First-principles data

rev-vdW-DF2 predicts that a nanosheet of rhombohedral GeSb2Se2Te2 [R3m, #160] (2L) (remark: doubtful) has a conduction band minimum below the vacuum level of 5.7 eV.
DFT (PBEsol) predicts that a tetragonal barium iron arsenide(100) slab (film thickness 3.9 Å) (remark: doubtful) has a conduction band minimum below the vacuum level of 4.1 eV.
PBE+D3(BJ) predicts that a sheet of Hf2ZrTiN4Br4 [Fmm2] (2 layers) (remark: doubtful) has a conduction band minimum below the vacuum level of 5.3 eV.
DFT (PBE) gives an alpha-lead difluoride(010) slab [Pnma, #62] (film thickness 7.8 Å) a conduction band minimum below the vacuum level of 2.3 eV.
DFT (PBEsol) predicts that the (001) surface of rutile TiO2 [P42/mnm] (5.9 Å film) has a conduction band minimum below the vacuum level of 4.1 eV. Experiment gives TiO2 (rutile, P42/mnm) an electron affinity of 3.9 eV (approximate).
HSEsol predicts that a nanosheet of Bi3SbSeSTe4 (remark: doubtful) has a conduction band minimum below the vacuum level of 4.4 eV.
DFT (r2SCAN) gives a sheet of WMoSe4 [C2/m] (1 layer) a conduction band minimum below the vacuum level of 3.8 eV.
PBE0@PBE predicts that the (100) surface of InGaAl2N4 [I-4] (4.5 Å film) has a conduction band minimum below the vacuum level of 3.0 eV.
RPBE gives the (11-20) surface of TiSiC2 [P63mc] (8.0 Å film) a conduction band minimum below the vacuum level of 3.0 eV.
PBE0@PBE gives a (110)-oriented slab of indium monoarsenide (film thickness ~13 Å) a conduction band minimum below the vacuum level of 4.1 eV.
HSE06@PBE predicts that the (10-10) surface of wurtzite GaAs [P63mc] (13.9 Å film) has a conduction band minimum below the vacuum level of 3.7 eV. Experimentally, GaAs (cubic, F-43m) has an electron affinity of 4.07 eV.
DFT-LDA predicts that a hexagonal mercury(II) sulfide(10-10) slab [P63mc, #186] (film thickness 3.7 Å) has a conduction band minimum below the vacuum level of 4.6 eV.
PBEsol+D3(BJ) predicts that an orthorhombic barium dibromide(001) slab (film thickness 9.9 Å) has a conduction band minimum below the vacuum level of 1.5 eV.
DFT-LDA predicts that a nanosheet of Ge6Te5S has a conduction band minimum below the vacuum level of 3.6 eV.
HSE06@PBE gives a nanosheet of rhombohedral BiSbI6 [R3, #146] (2L) a conduction band minimum below the vacuum level of 3.7 eV.
DFT (r2SCAN) gives a nanosheet of 3R-gallium monoselenide (2L) a conduction band minimum below the vacuum level of 3.8 eV. Measurements on GaSe (phase not stated) find an electron affinity of 3.35 eV.
HSE06@PBE gives a nanosheet of monoclinic indium tribromide [C2/m, #12] (layer count 1) a conduction band minimum below the vacuum level of 4.1 eV.
DFT (PBE) gives an orthorhombic ordered Si0.5Ge0.5O2(110) slab [C2221, #20] (film thickness 10.0 Å) (remark: doubtful: the cells may differ in a second way, such as a distortion that only some of them made, so their differences needn't come from the stated change) a conduction band minimum below the vacuum level of 4.4 eV.
hybrid DFT (HSE06) gives a nanosheet of rhombohedral antimony tritelluride [R-3m, #166] (2L) a conduction band minimum below the vacuum level of 4.2 eV.
DFT (r2SCAN) predicts that the (010) surface of Li4Cl3Br [C2/m] (7.3 Å film) has a conduction band minimum below the vacuum level of 1.3 eV.
DFT (PBE) predicts that a nanosheet of stannous sulfide has a conduction band minimum below the vacuum level of 3.1 eV.
DFT (PBEsol) gives a sheet of Bi3SbSe2Te4 (remark: doubtful) a conduction band minimum below the vacuum level of 4.8 eV.
DFT-LDA gives a tetragonal InSc2YN4(100) slab [I-4m2, #119] (film thickness 11.6 Å) a conduction band minimum below the vacuum level of 2.9 eV.
PBE+U predicts that a monoclinic ordered Zr0.5Ti0.5O2(001) slab [P2/c, #13] (film thickness 12.7 Å) has a conduction band minimum below the vacuum level of 3.5 eV.